Simulation summary

According to r2SCAN+rVV10, copper substituting for gallium in ordered Ga$_{0.5}$Al$_{0.5}$Sb (P-4m2) (alloy with an ordered atomic arrangement) has a closest copper–antimony distance, charge state -1 of 2.52 Å and a Δr(Cu) from the lattice site, q = -1 of 0.01 Å.